LAK on r2SCAN geometries predicts that an O atom (bonded to 2 Ga and 1 Zn; 2.74 Å from the defect) at an O vacancy (charge 0; the missing O was bonded to 1 Ga and 2 Zn; nearest metals Ga at 1.6 Å, Zn at 1.7 Å, Zn at 2.1 Å, Zn at 2.9 Å and Ga at 3.0 Å) in a-InGaZnO4 at a low density of 5.24 g/cm³ (remark: such values missed their lab check; a learned potential made the glass; includes a lasting rearrangement of the glass) has a ¹⁷O C_Q of 5.03 MHz.
r²SCAN predicts that an O atom (bonded to 3 In and 1 Ga; to 2 In and 1 Ga without the defect; 2.93 Å from the defect) at interstitial H (charge -1; as H on metal; nearest metals In at 1.8 Å, In at 1.9 Å, Ga at 3.1 Å, Ga at 3.3 Å and In at 3.3 Å) in In-Ga-Zn oxide (amorphous, 10:1:1 metal atomic ratio) (remark: such values missed their lab check; a learned potential made the glass; usually not the lowest form at this charge; includes a lasting rearrangement of the glass) has a ¹⁷O C_Q of 3.17 MHz and a η (EFG) of 0.85.